{"formula": "gaseous PtBr(CO)2⁻", "case": "singlet, anion of: bromodicarbonylplatinum", "xc": "ωB97X-D3(BJ)", "Pt-Br distance [Å]": 2.574, "Pt-C distance (center to ligand) [Å]": 1.877, "Br-Pt-C angle [degrees]": 115, "C-Pt-C angle [degrees]": 129}